Calculated properties

ZrRhCu (Cmcm) / PBEsol / atomic volume 15.8 Å³/atom